We ran DFT (r2SCAN) on Ca3Ag4Sn4 (Immm) and found that its plasma frequency is 4.52 eV, its rms Fermi velocity is 8.67 ×10⁵ m/s, its resistivity times mean free path is 22.2 ×10⁻¹⁶ Ω m², its lowest plasma frequency is 1.92 eV, its highest plasma frequency is 6.61 eV and its resistivity times mean free path along best axis is 11.4 ×10⁻¹⁶ Ω m².
When cubic C1 N3 Zr4 (Pm-3m, #221) is calculated with DFT (r2SCAN), the states at the Fermi level per eV per atom of its element (Zr 4d) is 0.45, the states at the Fermi level per eV per atom of its element (C 2p) is 0.15 and the states at the Fermi level per eV per atom of its element (N 2p) is 0.10.
We ran r²SCAN+rVV10 on CeYTe3 (Cmcm) and found that its electron mass (along a) is 0.36 m_e, its electron mass (along c) is 0.80 m_e and its electron mass (along b) is 0.94 m_e.
We ran r²SCAN+U on monoclinic indium molybdenum oxide InMoO$_{4}$ (P2$_{1}$/c, #14) and found that its mean spins with what they induce (Mo) is 1 μB.
We ran DFT (r2SCAN) on Ti4VS8 (C2/m) and found that its mean Bader basin volume (Ti) is 9.0 Å³, its mean Bader basin volume (V) is 10.3 Å³ and its mean Bader basin volume (S) is 23.8 Å³.
We ran DFT (r2SCAN) on monoclinic Cu2 F1 Se1 (C2/m, #12) and found that its states at the Fermi level per eV per atom of its element (Cu 3d) is 0.43, its states at the Fermi level per eV per atom of its element (Se 4p) is 0.60 and its states at the Fermi level per eV per atom of its element (F 2p) is 0.10.
When orthorhombic C$_{10}$H$_{13}$Br$_{2}$N (Fdd2, #43) is calculated with r²SCAN+rVV10, the electron density of states mass is 9.1 m_e, the effective density of conduction states at 300 K is 6.9e+20 per cm³, the distance to the next conduction band is 0.00 eV, the hole mass is 3.8 m_e, the hole density of states mass is 3.2 m_e and the effective density of valence states at 300 K is 1.4e+20 per cm³.
We ran DFT (r2SCAN) on monoclinic intermetallic PdAg$_{2}$Ga$_{8}$ (C2/m, #12) and found that its plasma frequency is 5.86 eV, its rms Fermi velocity is 8.52 ×10⁵ m/s, its resistivity times mean free path is 13.0 ×10⁻¹⁶ Ω m², its lowest plasma frequency is 4.93 eV, its highest plasma frequency is 6.59 eV and its resistivity times mean free path along best axis is 10.6 ×10⁻¹⁶ Ω m².